Si–N bond cleavage by HF together with H3O⁺ in the silicon nitride cluster model Si(NH2)3-NHSiH3 in aqueous solution, 3 additional explicit water molecules, 1 M preassociated etchant, associative pathway / ωB97M-V/C-PCM//B3LYP-D4 (remark: this method missed its lab check; the change with temperature is unreliable; probably overstates the barrier, as another protonated group would leave first; another path, with a much lower barrier, may be taken instead; ωB97M-V's Si-N barriers are far below those from measured etch rates) / lg(k/s⁻¹) per bond from Eyring theory at 80 °C and c(preassociated etchant) = 1 mol/L 4.5
AlN(0001) covered by 3/4 ML NH2 + 1/4 ML NH3 at Al atop sites, band of the wag of NH2 bonded to Al (mixed with the rock of NH2 bonded to Al; motion of the slab's own bonds; the highest in wavenumber of 3 such; one mode per cell), supercell cross-section 1.0 nm² / r2SCAN+rVV10 (remark: the slab has an unscreened polarization field) / ω_harm 753 cm^-1
gas-phase reaction SiH3(OiPr) → SiH3 + OiPr / CCSD(T)//PBE0-D3(BJ) (remark: not checked against measurements) / reaction enthalpy for bond cleavage at 298 K 468.3 kJ mol⁻¹
Ru(0001) with a quarter monolayer of atomic oxygen adsorbed at hcp hollows in a (2×2) arrangement, intact adsorbed AlMe3, areal coverage of 0.99 per square nanometer / r2SCAN on r2SCAN+rVV10 geometries (remark: partly dissociated, with a bond stretched by over 18%; at best metastable, as a reacted form is lower) / post-adsorption work function φ 4.57 eV
an intermediate of the gas-phase ligand exchange RhCl(PF3)2 + AlH(CH3)2 → RhH(PF3)2 + Al(CH3)2Cl, singlet, with both the old and the new bonds / ωB97X-D3(BJ) / r_Al–Cl (bond formed during the reaction) 2.25 Å / MBO of the Al–Cl bond that forms in the reaction 0.65
bare Cu(100), ordered monolayer of the thiol C4H10S (R-SH → RS* + ½ H2, R = butyl), 5.26 molecules per nm², 2 per cell / r2SCAN+rVV10 on rev-vdW-DF2 geometries (remark: not checked against measurements) / Φ_bare 4.66 eV
the aqueous cleavage of the Si-C bond of Si(OH)3-C≡CH (a cluster model of a low-k film, as made or after a plasma) by HF2⁻, 3 further explicit waters, etchant at 1 mol/L, an alternative to the lowest path found, associative path / DLPNO-CCSD(T)/CBS//B3LYP-D4 plus ωB97M-V/SMD solvation (remark: this method missed its lab check) / ΔG‡(25 °C, largest rise from reactants or any earlier minimum) 66.6 kJ mol⁻¹
7-layer stack of BN in Ab Bc Ca Ab Bc Ca Ab stacking, atomic planes listed from the bottom, A/B/C for anions and a/b/c for cations / optB86b-vdW (remark: not checked against measurements) / in-plane lattice constant held at the single-layer value 2.510 Å / interlayer binding energy per unit area per interface 25.72 meV/Å^2 / Δφ (electrostatic potential in vacuum, above minus below) 871.8 mV / vertical 2D polarization (up is positive) 7.719 pC/m
an NbOI2-type monolayer of NbOI2, at -2% biaxial strain, relaxed from a polar start / r2SCAN+rVV10 (remark: this method missed its lab check; it has no polar well) / polar displacement of the metals along the metal-oxygen chain axis 0.000 Å
near-interfacial V_O in an amorphous HfO2/SiO2 bilayer, both layers amorphous, 5.4 Å into the amorphous SiO2 from interface 1, total charge 0, reaction: Si-Si + H2 → Si-H + H-Si / r2SCAN + harmonic transition-state theory (remark: one path at one site in one model; the products have a lower arrangement; only H's modes are counted; no tunnelling; not checked against measurements) / ratio of reverse rate constants for H and D, kr(H)/kr(D), at 125 °C 2.8 / ratio of reverse rate constants for H and D, kr(H)/kr(D), at 400 °C 2.0
gas-phase dissociative electron attachment e⁻ + Li(Me-amd) → Li + Me-amd⁻, Me-amd: N,N'-dimethylacetamidinato / B2GP-PLYP-D3(BJ)//ωB97X-D3(BJ) (remark: not checked against measurements) / thermodynamic threshold energy at 0 K 2.06 eV
tetragonal (P4mm) PbTiO3(001) sandwiched between short-circuited Pt(001) electrodes, 21 cation planes thick, ending in PbO, fcc Pt strained to fit the film, abrupt single-domain model, planes counted from the interface that the polarization points away from / r2SCAN+rVV10 (remark: not checked against measurements) / local density of states at the Fermi energy in cation plane 19 0.0015 per eV per cation / local density of states at the Fermi energy in cation plane 20 0.0099 per eV per cation / local density of states at the Fermi energy in cation plane 21 0.066 per eV per cation
amorphous InGaZnO4 with a low mass density of 5.53 g cm⁻³, 24 Zn atoms, melt-quench model no. 3, without defects / r2SCAN (remark: such values missed their lab check; a learned potential made the glass) / site-averaged absolute value of C_Q for ⁶⁷Zn (all Zn sites) 26.8 MHz / average absolute ⁶⁷Zn NQCC (C_Q) across the 3 sites bonded to 3 O atoms 52.5 MHz / average absolute ⁶⁷Zn NQCC (C_Q) across the 17 sites bonded to 4 O atoms 23.7 MHz / average absolute ⁶⁷Zn NQCC (C_Q) across the 4 sites bonded to 5 O atoms 20.9 MHz
amorphous SiO2 with 4.1 OH per nm², surface O atom (bonded to H and Si, and to Al of the adsorbate; donating an H bond to O; 0.1 Å below the adsorbate-free surface's top heavy atom) beside intact adsorbed AlCl3, coverage 0.69 per nm² / r2SCAN+rVV10 (remark: one small patch, and a learned potential made the glass; the surface is metastable, as it has a lower form) / internuclear distance of the oxygen-hydrogen bond 1.06 Å / internuclear distance of the oxygen-silicon bond 1.65 Å / surface–adsorbate O–Al bond length 1.85 Å / d(H···O) of the donated H-bond 1.39 Å
gaseous NF3, name: nitrogen trifluoride / ωB97M-V//ωB97X-D3(BJ) / change in cation energy upon geometry optimization from the neutral structure -1.10 eV
CO(ads) → C(ads) + O(ads) on Al3Sc(111) with Al/Sc termination / harmonic transition-state theory on r2SCAN+rVV10//rev-vdW-DF2 (remark: the same calculation in rev-vdW-DF2 missed its lab check on barriers; an adsorbed atom has sunk below the surface; no saddle, as the path falls straight to the products) / log10 of the reverse rate coefficient in s⁻¹ per surface site at 300 °C, for unit coverages of the reacting species -12.7
monoclinic (P21/c) HfO2 where Al and Si occupy 12.5% and 6.25% of the cation sites and compensating vacancies occupy 3.12% of the O sites, zero stress, one Hf26Al4Si2O62 special quasirandom structure (SQS) / r2SCAN+rVV10 / mass density 8.989 g/cc / ω_eff of the polar phonons 343 cm^-1
the gas-phase dissociative electron attachment e⁻ + (CH2SiCl2)2 → C2H4Cl3Si2 (SMILES Cl[Si]1C[Si](Cl)(Cl)C1) + Cl⁻, parent molecule: 1,1,3,3-tetrachloro-1,3-disilacyclobutane / B2GP-PLYP-D3(BJ)//ωB97X-D3(BJ) (remark: not checked against measurements) / thermodynamic threshold energy at 0 K 1.19 eV
AlRu (#221), (301) facet, unreconstructed, vicinal to Al-ended (100), second lowest-energy edge termination in PBEsol at midway chemical potentials, whose least coordinated atom is Al with 8 neighbours, with 0.5 fewer Al atoms per period than the crystal and its terraces would have / r2SCAN+rVV10 on rescaled PBEsol geometries (remark: not checked against measurements) / surface energy per unit area (chemical potentials midway between the pure elements' limits) 2.14 J m-2
gaseous HfCl2⁺, doublet, cation of: hafnium dichloride / ωB97X-D3(BJ) / Hirshfeld charge on Hf 1.05 e / Hirshfeld charge per Cl atom -0.02 e / Hirshfeld spin density on Hf 0.97 / Hirshfeld atomic spin population of each Cl 0.01
gaseous Si(CH3)4 / ωB97X-D3(BJ) / μ 0.00 D
diamond cubic Si (Fd-3m), Pt on Si's site next to interstitial C, charge -1, spin 1/2, about Cs symmetry, nucleus: Si with 4 Si at 2.30 to 2.36 Å, 3.36 Å from the atom with the most spin, mean of 2 alike / PBEsol on HSE06 geometries (remark: another electronic state than HSE06's) / net unpaired spin inside the atomic Voronoi polyhedron 0.025 electrons
beryllium- and hafnium-codoped wurtzite AlN, with 16.7% and 16.7% of cation sites occupied, respectively, zero stress, one Al32Be8Hf8N48 special quasirandom structure (SQS) / HSE06 on r2SCAN+rVV10 geometries (remark: this method missed its lab check) / theoretical VBM–CBM gap (counting any defect levels) 3.68 eV
MgO (Fm-3m), N on O's site next to a vacancy of O, charge -1, atom: N with 6 Mg at 2.05 to 2.06 Å, part of the defect / HSE06 ΔSCF on r2SCAN geometries (remark: such values missed their lab check) / N 1s XPS chemical shift vs. N on the O site (q = -1) 0.00 eV
gas-phase EI fragmentation AlClBr2 + e⁻ → [AlBr2]⁺ + Cl + 2e⁻ / PBE0-D3(BJ)//ωB97X-D3(BJ) (remark: not checked against measurements) / thermodynamic threshold energy at 0 K 12.40 eV
C on O's site in a stack of monoclinic HfO2(001) between TaC(001) electrodes, site coordinated to 2 Hf and 1 Ta, 1.3 Å from the electrode's surface plane at interface 1, 7.5×10¹³ cm⁻² / r2SCAN (remark: one site in one model; the defect moves or rebonds away from this site) / Bader charge transfer from defect to electrode, in electrons gained by the electrode -0.13 / length of the C atom's shortest bond, to C 1.39 Å / Bader charge of the C atom -1.18 e
neutral Ar atom interacting with a neutral Y atom in vacuum, lowest-energy state found, ratio of the interatomic potential to the unscreened nuclear repulsion / scalar-relativistic r2SCAN (remark: not checked against measurements) / interatomic screening function at 0.25 Å separation 0.190 / interatomic screening function at 0.3 Å separation 0.150 / interatomic screening function at 0.35 Å separation 0.122 / interatomic screening function at 0.4 Å separation 0.0994 / interatomic screening function at 0.45 Å separation 0.0795 / interatomic screening function at 0.5 Å separation 0.0644
LaCl3 (10-10) surface, reaction La* + 3 Cl* + THF(g) → La vacancy + LaCl3(THF)(g) at a top La atom (originally bonded to 8 Cl), 1.96 nm^2 surface supercell / HSE06-D3(BJ)//r2SCAN+rVV10 (remark: not checked against measurements) / overall reaction energy per atom removed 3.78 eV
polar orthorhombic (Pca21) Hf0.5Zr0.5O2 with Er on 12.5% of the cation sites and compensating vacancies on 3.12% of the O sites, zero stress, one Hf14Zr14Er4O62 special quasirandom structure (SQS) / r2SCAN+rVV10 / O effective coordination number 3.4 / average length of bonds to O 2.144 Å
one Pd atom on free-standing monolayer 1H-MoS2 with O in place of one S of the upper face / RPBE on r2SCAN+rVV10 geometries (remark: not checked against measurements; the top is a crossing of two electronic states) / energy barrier for penetration through the sheet from above, measured from the landing site 5.58 eV / energy barrier for penetration through the sheet from below, measured from the landing site 5.80 eV
conversion of AlCl* + H* to Al* + HCl* over the tungsten (110) surface / optB88-vdW//rev-vdW-DF2 (remark: this method puts whole depositions too far uphill) / energy of reaction with all species adsorbed separately 2.24 eV
ferroelectric orthorhombic O2Zr, Ag_Zr / r2SCAN (remark: the spin is unsure) / Ag local moment for q = -2 (PAW sphere) 0.47 μ_B